DFT results

half-Heusler CuMgSb, on the lattice of MgRhSb by r²SCAN -> lowest optical phonon frequency at Γ (imaginary shown as negative) 163.1 1/cm
HfTaVC2 (hafnium tantalum vanadium carbide) (C2, #5) by WC (remark: doubtful: it includes the strain energy of another functional's geometry) -> excess enthalpy over a mechanical mixture of Immm HfV2C2 and Immm HfTa2C2 34.44 meV per atom
CaMg2CdO4 (calcium magnesium cadmium oxide) (Cmmm, #65) by HSE06+BSE -> binding energy E_b of the lowest-energy direct exciton 0.551 eV, refractive index at 589 nm including excitonic effects 1.999
Ba2CaTe3 (P-3m1) by HSE06 -> calculated smallest valence-to-conduction band gap at the same k-point 2.884 eV
K2ThCu2S4 (potassium thorium copper sulfide) (C2/m, #12), at 4.5 GPa by r2SCAN+D3(BJ) -> mean atomic volume 20.8 Å3/atom
Mo3RuN4 (P-3m1) by r²SCAN -> ΔE_f -0.25 eV per atom
DyTi2Co2 (I4/mmm) by PBEsol+U+SOC -> net spin moment 1.03 μ_B/atom
ordered MgSe0.75Te0.25 (Cm, #8), -0.5% uniaxial strain along [010] by PBEsol -> total (electronic + ionic) dielectric constant 7.6